First-principles data

Crystal; Symmetry; Case; Functional; Result; expt.
barium aluminum carbide BaAl2C2; P-3m1; -; DFT (LDA); formation energy -0.01 eV per atom; -
InAl3Sb4; Pmm2; -; DFT (LDA); volume 29.9 Å³ per atom; -
InAl3AsSb3; Amm2; -; DFT-HSE06; calculated band gap 0.91 eV; -
palladium silicide Pd3Si; Pm-3m; in the unit cell of Ni3Si; OFR2; "density of states within about 0.2 eV of the Fermi level 0.254 states/eV per atom; mean Fermi velocity 3.396 10⁵ m/s"; -
zinc-blende InN; -; -; PET-OMAD-S+D3(BJ) (machine-learned potential); "mean lattice thermal conductivity at 300 K 102.2 W/(m K); mean lattice thermal conductivity at 300 K with a single isotope of each element 103.2 W/(m K)"; InN (wurtzite, P63mc): thermal conductivity 1 W/(cm K) (300 K)
Zn2Mg2S3Te; Amm2; -3.6% uniaxial strain parallel to [010]; DFT-PBEsol; "energy relative to the unstrained cell 6.319 meV/atom; uniaxial stress, positive in tension -2.461 GPa"; -
rubidium sodium phosphide RbNa2P; Pmmn; -; DFT-HSE06; calculated smallest direct gap 0.819 eV; -
Cs2Sn2Br2Cl3I; Amm2; -; SevenNet-l3i5 (machine-learned potential); volume 40.0 Å³ per atom; -
indium gallium aluminum antimonide InGa2Al2Sb5; I-4m2; -; PET-MAD-S 1.6 (machine-learned potential); "elastic constant C44 33.37 GPa; Poisson's ratio (Hill average) 0.275; Vickers hardness (empirical estimate) 3.833 GPa; longitudinal speed of sound in a polycrystal 4.036 km/s; transverse speed of sound in a polycrystal 2.249 km/s; elastic Debye temperature 239.0 K"; -
Ca-Ag-Sn compound CaAg2Sn; P4/mmm; -; PET-OMat-S (machine-learned potential); lowest optical phonon at the zone centre (negative if imaginary) 48.77 cm⁻¹; -
periclase (MgO); -; shear strain of +3% between the [001] and [110] directions; WC; calculated band gap 4.59 eV; unstrained MgO (Fm-3m): band gap 7.6 eV
W-Ir-Rh compound W2IrRh; P4/mmm; -; PBEsol+DMFT; "largest lasting moment of a d shell in the paramagnet 0.041 μB; largest instantaneous moment of a d shell 1.264 μB; mass enhancement of the quasiparticles 1.020"; -